{"compound": "clean (-111) face of ZrO2 in the monoclinic phase", "system": "Cl atom (in Cl3Ti; bonded to Ti, and to 2 Zr of the surface) of the adsorbed product of the step TiCl3* → TiCl2* + Cl* (earlier: TiCl4 dissociates at its bond to Cl), surface coverage 0.75 nm⁻²", "method": "r2SCAN ΔSCF on r2SCAN+rVV10 geometries", "remark": "not checked against measurements; the product may have lower forms", "Cl 2p3/2 BE shift (reference: Cl attached to Ti in TiCl4 vapor) [eV]": -2.50, "ΔBE_initial(Cl 2p3/2) vs. Cl bonded to Ti in TiCl4(g) [eV]": -1.25, "final-state contribution to the Cl 2p3/2 core-level shift relative to Cl bonded to Ti in gas-phase TiCl4 [eV]": -1.25}
{"compound": "bare Ge(100), with buckled dimers (p(2×2))", "system": "Cl atom (in Cl2Ge; bonded to Ge, and to Ge of the surface; one of 2 alike) of reacted GeCl4 (split into Cl2Ge (on Ge) and 2 × Cl (on Ge)), coverage 0.78 per nm²", "method": "PBEsol ΔSCF on r2SCAN+rVV10 geometries", "remark": "not checked against measurements; other products may be lower", "Cl 2p3/2 BE shift (reference: Cl attached to Ge in GeCl4 vapor) [eV]": -2.76}
{"compound": "fluorinated monoclinic HfO2(001) with 7.6 × 10¹⁴ bridging F atoms/cm²", "system": "Cl atom (bonded to Ti; Cl-Ti 2.17 Å) of intact adsorbed TiCl4, surface coverage 0.95 nm⁻²", "method": "HSE06 ΔSCF on r2SCAN+rVV10 geometries", "remark": "not checked against measurements; one of several forms of this termination; the surface is metastable, as it has a lower form", "Cl 2p3/2 BE shift (reference: Cl attached to Ti in TiCl4 vapor) [eV]": -1.20}
{"compound": "bare α-Al2O3(0001)", "system": "Cl atom (bonded to Al, and to Al of the surface; one of 2 alike) of intact adsorbed AlMeCl2, coverage 0.73 per nm²", "method": "HSE06 ΔSCF on r2SCAN+rVV10 geometries", "remark": "not checked against measurements", "core-level Cl 2p3/2 binding-energy shift (relative to Cl bonded to Al in gaseous AlMeCl2) [eV]": -0.99}
{"compound": "clean (10-10) surface of GaN", "system": "Cl atom (bonded to Ga of the surface) of reacted SiCl4 (split into Cl3Si (on Ga and N) and Cl (on Ga)), surface coverage 1.01 nm⁻²", "method": "PBEsol ΔSCF on r2SCAN+rVV10 geometries", "remark": "not checked against measurements; other products may be lower", "Cl 2p3/2 BE shift (reference: Cl attached to Si in SiCl4 vapor) [eV]": -3.29}
{"compound": "TMS-functionalized α-cristobalite SiO2(101) with 2.4 O-TMS and 2.4 OH per nm²", "system": "Cl atom (bonded to In; one of 3 alike) of intact adsorbed InCl3, surface coverage 0.61 nm⁻²", "method": "r2SCAN ΔSCF on r2SCAN+rVV10 geometries", "remark": "not checked against measurements; one of several forms of this termination", "Cl 2p3/2 BE shift (reference: Cl attached to In in InCl3 vapor) [eV]": -1.92, "ΔBE_initial(Cl 2p3/2) vs. Cl bonded to In in InCl3(g) [eV]": -1.10, "final-state contribution to the Cl 2p3/2 core-level shift relative to Cl bonded to In in gas-phase InCl3 [eV]": -0.82}
{"compound": "bare (010)-oriented β-Ga2O3 surface", "system": "Cl atom (in Cl4Ta; bonded to Ta) of reacted TaCl5 (split into Cl4Ta (on Ga and O) and Cl (on Ga)), surface coverage 0.73 nm⁻²", "method": "PBEsol ΔSCF on r2SCAN+rVV10 geometries", "remark": "not checked against measurements; the surface is metastable, as it has a lower form; other products may be lower", "core-level Cl 2p3/2 binding-energy shift relative to Cl bonded to Ta in gaseous TaCl5, a mean over 5 such atoms [eV]": -1.52}
{"compound": "AlN(0001) with 0.75 ML NH2 and 0.25 ML NH3 together capping every top Al atom", "system": "Cl atom (in ClF, which has no bond to the surface; bonded to F; accepting 2 H bonds from N) of reacted ClF3 (split into ClF2 (with no bond to the surface) and F (on H)), surface coverage 1.00 nm⁻²", "method": "PBEsol ΔSCF on r2SCAN+rVV10 geometries", "remark": "not checked against measurements; the slab has an unscreened polarization field; other products may be lower; less sure, as electrons probably drifted into a level that the hole pulls down", "Cl 2p3/2 CLS relative to Cl coordinated to 3 F in an isolated ClF3 molecule [eV]": -8.29}
{"compound": "H/Si0.5Ge0.5(100)-(2×1) with two H per dimer, one on each atom", "system": "Cl atom (bonded to Ta; Cl-Ta 2.34 Å; one of 4 alike) of intact adsorbed TaCl5, surface coverage 0.82 nm⁻²", "method": "HSE06 ΔSCF on r2SCAN+rVV10 geometries", "remark": "not checked against measurements; one random arrangement of the alloy", "core-level Cl 2p3/2 binding-energy shift relative to Cl bonded to Ta in gaseous TaCl5, a mean over 5 such atoms [eV]": -2.35}
{"compound": "clean bixbyite Y2O3(111) surface", "system": "Cl atom (bonded to Mo, and to Y of the surface; Cl-Mo 2.42 Å, Cl-surface Y 3.08 Å) of intact adsorbed MoO2Cl2, surface coverage 0.52 nm⁻²", "method": "r2SCAN ΔSCF on r2SCAN+rVV10 geometries", "remark": "not checked against measurements; partly dissociated, with a bond stretched by over 18%; at best metastable, as a reacted form is lower", "Cl 2p3/2 BE shift (reference: Cl attached to Mo in MoO2Cl2 vapor) [eV]": -2.32, "ΔBE_initial(Cl 2p3/2) vs. Cl bonded to Mo in MoO2Cl2(g) [eV]": -1.10, "final-state contribution to the Cl 2p3/2 core-level shift relative to Cl bonded to Mo in gas-phase MoO2Cl2 [eV]": -1.22}
{"compound": "bare cubic TaN(100), distorted", "system": "Cl atom (in Cl2In; bonded to In, and to Ta of the surface; one of 2 alike) of reacted InCl3 (split into Cl2In (on Ta) and Cl (on Ta)), coverage 0.65 per nm²", "method": "RPBE ΔSCF on r2SCAN+rVV10 geometries", "remark": "not checked against measurements; the thin slab distorts; the surface is metastable, as it has a lower form; the slab is probably too thin, so it may be 0.4 eV off; other products may be lower", "ΔBE(Cl 2p3/2) vs. Cl bonded to In in InCl3(g) (adsorbate-free surface work function Φ added) [eV]": -3.91}
{"compound": "p(2×1)-O/W(110) (0.5 ML, threefold hollow)", "system": "Cl atom (in ClMoO2; bonded to Mo) of the adsorbed product of the step MoO2Cl2 → MoO2Cl* + Cl*, surface coverage 0.88 nm⁻²", "method": "RPBE ΔSCF on r2SCAN+rVV10 geometries", "remark": "not checked against measurements; the product may have lower forms", "ΔBE(Cl 2p3/2) vs. Cl bonded to Mo in MoO2Cl2(g) (adsorbate-free surface work function Φ added) [eV]": -3.32}
{"compound": "bare CoSi2(111), ending in a Si-Co-Si trilayer", "system": "Cl atom (in Cl5W; bonded to W; Cl-W 2.27 Å; one of 2 alike) of reacted WCl6 (split into Cl5W (on Co and Si) and Cl (on Si)), coverage 0.91 per nm²", "method": "PBEsol ΔSCF on r2SCAN+rVV10 geometries", "remark": "not checked against measurements; other products may be lower", "ΔBE(Cl 2p3/2) vs. Cl bonded to W in WCl6(g) (adsorbate-free surface work function Φ added) [eV]": -2.35}
{"compound": "pristine ruthenium (0001) substrate", "system": "Cl atom (bonded to 3 Ru of the surface) of the adsorbed product of the step SiCl4 → SiCl3* + Cl*, surface coverage 0.99 nm⁻²", "method": "PBEsol ΔSCF on r2SCAN+rVV10 geometries", "remark": "not checked against measurements; the product may have lower forms", "ΔBE(Cl 2p3/2) vs. Cl bonded to Si in SiCl4(g) (adsorbate-free surface work function Φ added) [eV]": -2.54}
{"compound": "bare Cu(110)", "system": "Cl atom (bonded to 2 Cu of the surface) of the adsorbed product of the step SiH2Cl2 → SiH2Cl* + Cl*, coverage 0.93 per nm²", "method": "RPBE ΔSCF on r2SCAN+rVV10 geometries", "remark": "not checked against measurements; the product may have lower forms", "ΔBE(Cl 2p3/2) vs. Cl bonded to Si in SiH2Cl2(g) (adsorbate-free surface work function Φ added) [eV]": -4.02}
{"compound": "hydroxylated hexagonal La2O3(0001) (10.0 OH/nm²)", "system": "Cl atom (bonded to 2 La of the surface; accepting 3 H bonds from O) of reacted SiMe3Cl (split into C3H9Si (on O) and Cl (on La)), surface coverage 0.83 nm⁻²", "method": "HSE06 ΔSCF on r2SCAN+rVV10 geometries", "remark": "not checked against measurements; one of several forms of this termination; the surface is metastable, as it has a lower form; other products may be lower; a little less sure, as it converged slowly", "Cl 2p3/2 XPS chemical shift from Cl bound to Si in gas-phase chlorotrimethylsilane (TMSCl) [eV]": -3.91}